Calculated properties

With DFT (r2SCAN), we obtain for SiC [F-43m] (in shear on (001) along [100], other stresses relaxed) a true shear stress (at 1.4% shear strain) of 3.69 GPa, a true shear stress (at 3.5% shear strain) of 9.17 GPa, a true shear stress (at 7% shear strain) of 18.2 GPa, a true shear stress (at 10.5% shear strain) of 26.9 GPa, a true shear stress (at 14% shear strain) of 35.1 GPa and a true shear stress (at 17.5% shear strain) of 42.7 GPa.
Calculations on cubic AlAs (aluminium arsenide) [#216] (relaxed (111)[112̄] shear, constant hydrostatic P = 8 GPa, stress and strain measured from the pressurized state) with DFT (PBEsol) yield a true shear stress (at 1.4% shear strain) of 0.42 GPa, a true shear stress (at 3.5% shear strain) of 0.96 GPa, a true shear stress (at 7% shear strain) of 1.73 GPa, a true shear stress (at 10.5% shear strain) of 2.34 GPa, a true shear stress (at 14% shear strain) of 2.78 GPa and a true shear stress (at 17.5% shear strain) of 3.08 GPa.